Calculated properties

r²SCAN with half a core hole run on a-InGaZnO4 at a low density of 5.24 g/cm³, O atom (neighbours Ga at 1.92 Å (which has 4 O), Ga at 1.94 Å (4 O), Zn at 2.00 Å (3 O), Zn at 2.34 Å (4 O); 2.68 Å from the defect) at an O vacancy (charge 0; the missing O was bonded to 2 In and 2 Zn; nearest metals In at 1.7 Å, Zn at 1.9 Å, In at 2.1 Å, Zn at 2.1 Å and Ga at 3.4 Å), smeared by 1 eV, energy axis anchored to the peak position measured for ZnO (remark: not checked against measurements; a learned potential made the glass) finished: oxygen K-edge photoabsorption cross section at peak 1 of 3 = 1.37 Mb, O K-edge XANES peak height (absolute cross section, 2nd of 3 peaks) = 0.82 Mb, σ_peak (O K-edge XAS, peak 3 of 3) = 0.74 Mb